Calculated properties

We ran r2SCAN meta-GGA on B1 Co1 Ni1 [#69] and found that its electrons per atom (filled shells, Co 3d) is 7.7, its band centre from the Fermi level (filled shells, Co 3d) is -2.67 eV, its electrons per atom (filled shells, Ni 3d) is 8.8, its band centre from the Fermi level (filled shells, Ni 3d) is -2.40 eV, its electrons per atom (filled shells, B 2p) is 2.8 and its band centre from the Fermi level (filled shells, B 2p) is -5.35 eV.